Computed values

Calculations on Cu substituting for Mg in MgAl2O4 spinel (Fd-3m) (25% Cu) with HSE06 yield a total magnetization of the cell of 1 μ_B and a max. atomic spin moment ms of 0.808 μ_B.
With r2SCAN+D4, we obtain for a neutral missing aluminum atom (site 2 of 3) in In2Al3PSb4 (Imm2, orthorhombic) (50 atoms/cell) (remark: doubtful: the moment doesn't fit the electron count, so bands are partly filled on this k-mesh) a total magnetization of the cell of 1.25 μ_B and a max. atomic spin moment ms of 0.195 μ_B.
With vdW-DF-cx, we obtain for a neutral missing cadmium atom (site 1 of 3) in Cd5ZnS3Se3 (R3, rhombohedral) (24 atoms/cell) (remark: doubtful) a total magnetization of the cell of 0.468 μ_B and a max. atomic spin moment ms of 0.119 μ_B.
With r2SCAN+rVV10, we obtain for Hf substituting for Y (8-fold site) in Y3SbO7 (Cmcm) (1 in 12) a total magnetization of the cell of 1 μ_B and a max. atomic spin moment ms of 0.192 μ_B.
With r2SCAN-L, we obtain for Na substituting for Ba (site 2 of 2) in Ba2ZnO3 (C2/c) (1 in 8) a total magnetization of the cell of 1 μ_B and a max. atomic spin moment ms of 0.128 μ_B.
With PBEsol, we obtain for a manganese-for-iron substitution in Cs2RbFeF6 (Fm-3m, cubic) (1 in every 4 substituted) (remark: doubtful: the moment doesn't fit the electron count, so bands are partly filled on this k-mesh) a total magnetization of the cell of 18.87 μ_B and a max. atomic spin moment ms of 4.037 μ_B.
With PBEsol, we obtain for a phosphorus-for-selenium substitution in Rb2Cd2OSe2 (C2/m, monoclinic) (1 in every 8 substituted) (remark: doubtful) a total magnetization of the cell of 0.333 μ_B and a max. atomic spin moment ms of 0.100 μ_B.
Calculations on an indium-for-cadmium substitution (next to 1 S and 3 Se) in Mg2Cd2S3Se (P3m1, trigonal) (1 in every 8 substituted) with LDA (remark: doubtful) yield a total magnetization of the cell of 0.000 μ_B and a max. atomic spin moment ms of 0.000 μ_B.
With rVV10, we obtain for a gallium-for-nickel substitution in NiC2N2S2 (C2/m, monoclinic) (1 in every 4 substituted) a total magnetization of the cell of 5 μ_B and a max. atomic spin moment ms of 1.202 μ_B.
Calculations on a cadmium-for-nickel substitution in InNiO3 (R3c, rhombohedral) (1 in every 8 substituted) with vdW-DF2 (remark: doubtful) yield a total magnetization of the cell of 6 μ_B.
Calculations on Cl substituting for S in MnS (Cmc21) (1 in 16) with PBEsol (remark: doubtful) yield a total magnetization of the cell of 0.167 μ_B and a max. atomic spin moment ms of 3.841 μ_B.
Calculations on neutral antisite gold on the cadmium sublattice in RbAuCdS2 (Pcca, orthorhombic) (40 atoms/cell) with AM05 yield a total magnetization of the cell of 0.979 μ_B and a max. atomic spin moment ms of 0.262 μ_B.
Calculations on a nickel-for-lithium substitution (site 1 of 3) in beta-Li3TaO4 (1 in every 12 substituted) with r2SCAN+rVV10 yield a total magnetization of the cell of 1 μ_B and a max. atomic spin moment ms of 1.015 μ_B.
With r2SCAN, we obtain for a lutetium-for-tantalum substitution in beta-TaNO (P2_1/c, monoclinic) (Lu doping level: 25%) (remark: doubtful) a total magnetization of the cell of 0.400 μ_B and a max. atomic spin moment ms of 0.164 μ_B.
Calculations on a copper-for-magnesium substitution in CaMgS2O8 (P-3m1, trigonal) (1 in every 6 substituted) with PBEsol yield a total magnetization of the cell of 1 μ_B and a max. atomic spin moment ms of 0.670 μ_B.
With SCAN+rVV10, we obtain for a cobalt-for-aluminum substitution in chalcopyrite AgAlSe2 (Co doping level: 25%) (remark: doubtful) a total magnetization of the cell of 2 μ_B.
Calculations on a lanthanum-for-barium substitution (9-fold site) in Ba3MnSb2O6 (P-3, trigonal) (1 in every 9 substituted) with HSE06 yield a total magnetization of the cell of 13.85 μ_B and a max. atomic spin moment ms of 4.319 μ_B.
With BLYP+U, we obtain for Au substituting for Zn in ZnN6 (C2) (25% Au) a total magnetization of the cell of 1 μ_B and a max. atomic spin moment ms of 0.375 μ_B.
With vdW-DF-cx, we obtain for Ta substituting for Y in 2H-YCuO2 (P63/mmc) (1 in 8) (remark: doubtful) a total magnetization of the cell of 0.210 μ_B and a max. atomic spin moment ms of 0.347 μ_B.
Calculations on neutral antisite arsenic on the chlorine sublattice in Ca3AsClBr2 (P4/mmm, tetragonal) (28 atoms/cell) with r2SCAN yield a total magnetization of the cell of 1.997 μ_B.
With LDA, we obtain for an antimony-for-zinc substitution (next to 4 Te) in ordered ZnS0.2Te0.8 (Cm, monoclinic) (1 in every 25 substituted) a total magnetization of the cell of 0.902 μ_B and a max. atomic spin moment ms of 0.573 μ_B.
Calculations on a niobium-for-tin substitution in NaCl-type SnTe (1 in every 16 substituted) with PBEsol yield a total magnetization of the cell of 3 μ_B and a max. atomic spin moment ms of 1.894 μ_B.
Calculations on an arsenic-for-silicon substitution in linzhiite (FeSi2) (1 in every 16 substituted) with LDA (remark: doubtful) yield a total magnetization of the cell of 0.003 μ_B.
Calculations on Nb substituting for Ge in orthorhombic GeS (Pnma) (1 in 16) with LDA (remark: doubtful: the moment doesn't fit the electron count, so bands are partly filled on this k-mesh) yield a total magnetization of the cell of 2.865 μ_B and a max. atomic spin moment ms of 1.430 μ_B.
With SOGGA, we obtain for neutral antisite calcium on the germanium sublattice in CaGeO3 (C2/c, monoclinic) (40 atoms/cell) a total magnetization of the cell of 2 μ_B and a max. atomic spin moment ms of 0.600 μ_B.
Calculations on a phosphorus-for-selenium substitution in ordered WSe0.5Te1.5 (P-3m1, trigonal) (1 in every 8 substituted) with HSE06 (remark: doubtful) yield a total magnetization of the cell of 0.500 μ_B and a max. atomic spin moment ms of 0.102 μ_B.
Calculations on a neutral Br vacancy (site 1 of 2) in CaIn2PbBr6 (R3) (30-atom cell) with PBEsol yield a total magnetization of the cell of 1 μ_B and a max. atomic spin moment ms of 0.137 μ_B.
Calculations on a manganese-for-magnesium substitution in cubic MgO2 (1 in every 16 substituted) with MS0 yield a total magnetization of the cell of 5 μ_B and a max. atomic spin moment ms of 4.534 μ_B.
With PBEsol, we obtain for neutral antisite zirconium on the lead sublattice in Tl2PbZrS4 (C2/c, monoclinic) (32 atoms/cell) (remark: doubtful: the moment doesn't fit the electron count, so bands are partly filled on this k-mesh) a total magnetization of the cell of 1.881 μ_B and a max. atomic spin moment ms of 0.435 μ_B.
With r2SCAN, we obtain for Se substituting for Te in Y6FeTe2 (P-62m) (1 in 6) (remark: doubtful) a total magnetization of the cell of 4.29 μ_B.
With r2SCAN+D4, we obtain for a neutral missing chlorine atom in Rb2AuCl (R-3m, rhombohedral) (28 atoms/cell) (remark: doubtful: the moment doesn't fit the electron count, so bands are partly filled on this k-mesh) a total magnetization of the cell of 0.750 μ_B and a max. atomic spin moment ms of 0.014 μ_B.
Calculations on a vanadium-for-zinc substitution (site 2 of 4) in Cd3HgZn4Te8 (R3m, rhombohedral) (1 in every 12 substituted) with LDA (remark: doubtful: the moment doesn't fit the electron count, so bands are partly filled on this k-mesh) yield a total magnetization of the cell of 2.875 μ_B and a max. atomic spin moment ms of 3.045 μ_B.